r²SCAN run on Ga4AlAs5 (Imm2) finished: effective mass of electrons = 0.07 m_e
r²SCAN run on Pd5Zn2Si (Pbam), Cu on the Zn site, 1 in 8 finished: density of states within about 0.4 eV of the Fermi energy = 0.269 states/eV per atom